{"compound": "tetradymite-type Bi₂Te₂Se", "space_group": "R3̄m", "method": "vdW-DF-cx", "total magnetic moment per atom [Bohr magnetons per atom]": 0.00}
{"compound": "V₅Si₄ (110)", "space_group": "P4₁2₁2", "method": "DFT-PBEsol", "γ_surf [J/m2]": 1.98}
{"compound": "Cu2HgSiS4", "space_group": "Pmn21", "system": "(010) surface", "method": "r2SCAN+rVV10", "electron affinity χ from a semilocal functional [eV]": 4.47, "ionization energy (IE) calculated with a semilocal XC functional [eV]": 5.23}
{"compound": "CsDyS₂", "space_group": "P6₃/mmc", "method": "r2SCAN+rVV10", "K0 [GPa]": 48}